DFT results

With PBEsol + Boltzmann transport with a constant mean free path, we obtain for rhodium silicide (#14) (r2SCAN structure, axes a < b < c) (remark: not checked against measurements) a Δρ⊥/ρ0 (orbital, averaged over three axes, Bλ = 100 T·nm) of 0.96 %, a Δρ⊥/ρ0 (orbital, averaged over three axes, Bλ = 1000 T·nm) of 65 %, an orbital Δρ∥/ρ0 averaged over three axes at Bℓ = 100 T·nm of 0.12 % and an orbital Δρ∥/ρ0 averaged over three axes at Bℓ = 1000 T·nm of 2.9 %.
Calculations on ZrNiGa (P-62m) (r2SCAN structure) with LAK + Boltzmann transport with a constant mean free path (remark: not checked against measurements) yield a Δρ⊥/ρ0 (orbital, averaged over three axes, Bλ = 100 T·nm) of 0.56 %, a Δρ⊥/ρ0 (orbital, averaged over three axes, Bλ = 1000 T·nm) of 37 %, an orbital Δρ∥/ρ0 averaged over three axes at Bℓ = 100 T·nm of 0.35 % and an orbital Δρ∥/ρ0 averaged over three axes at Bℓ = 1000 T·nm of 20 %.
With PBEsol + Boltzmann transport with a constant mean free path, we obtain for Pt2Al (#62) (r2SCAN structure, axes b < a < c) (remark: not checked against measurements) a Δρ⊥/ρ0 (orbital, averaged over three axes, Bλ = 100 T·nm) of 1.4 %, a Δρ⊥/ρ0 (orbital, averaged over three axes, Bλ = 1000 T·nm) of 43 %, an orbital Δρ∥/ρ0 averaged over three axes at Bℓ = 100 T·nm of 0.79 % and an orbital Δρ∥/ρ0 averaged over three axes at Bℓ = 1000 T·nm of 21 %.
With r²SCAN with spin–orbit coupling + Boltzmann transport with a constant mean free path, we obtain for HfIr3 (#221) (r2SCAN structure) (remark: not checked against measurements) a Δρ⊥/ρ0 (orbital, averaged over three axes, Bλ = 100 T·nm) of 0.62 %, a Δρ⊥/ρ0 (orbital, averaged over three axes, Bλ = 1000 T·nm) of 27 %, an orbital Δρ∥/ρ0 averaged over three axes at Bℓ = 100 T·nm of 0.25 % and an orbital Δρ∥/ρ0 averaged over three axes at Bℓ = 1000 T·nm of 6.0 %.
With PBEsol + Boltzmann transport with a constant mean free path, we obtain for AgBiO3 (R-3) (r2SCAN structure) (remark: not checked against measurements) a Δρ⊥/ρ0 (orbital, averaged over three axes, Bλ = 100 T·nm) of 1.0 %, a Δρ⊥/ρ0 (orbital, averaged over three axes, Bλ = 1000 T·nm) of 44 %, an orbital Δρ∥/ρ0 averaged over three axes at Bℓ = 100 T·nm of 0.44 % and an orbital Δρ∥/ρ0 averaged over three axes at Bℓ = 1000 T·nm of 12 %.
With PBEsol + Boltzmann transport with a constant mean free path, we obtain for V8N (P42/mnm) (r2SCAN structure) (remark: not checked against measurements) a Δρ⊥/ρ0 (orbital, averaged over three axes, Bλ = 100 T·nm) of 3.7 %, a Δρ⊥/ρ0 (orbital, averaged over three axes, Bλ = 1000 T·nm) of 72 %, an orbital Δρ∥/ρ0 averaged over three axes at Bℓ = 100 T·nm of 1.7 % and an orbital Δρ∥/ρ0 averaged over three axes at Bℓ = 1000 T·nm of 26 %.
With r²SCAN + Boltzmann transport with a constant mean free path, we obtain for C15 Al2Ca (r2SCAN structure) (remark: not checked against measurements) a Δρ⊥/ρ0 (orbital, averaged over three axes, Bλ = 100 T·nm) of 1.6 %, a Δρ⊥/ρ0 (orbital, averaged over three axes, Bλ = 1000 T·nm) of 46 %, an orbital Δρ∥/ρ0 averaged over three axes at Bℓ = 100 T·nm of 0.69 % and an orbital Δρ∥/ρ0 averaged over three axes at Bℓ = 1000 T·nm of 13 %.
With r²SCAN + Boltzmann transport with a constant mean free path, we obtain for C14 MoBe2 (P63/mmc) (r2SCAN structure) (remark: not checked against measurements) a Δρ⊥/ρ0 (orbital, averaged over three axes, Bλ = 100 T·nm) of 2.9 %, a Δρ⊥/ρ0 (orbital, averaged over three axes, Bλ = 1000 T·nm) of 65 %, an orbital Δρ∥/ρ0 averaged over three axes at Bℓ = 100 T·nm of 1.2 % and an orbital Δρ∥/ρ0 averaged over three axes at Bℓ = 1000 T·nm of 21 %.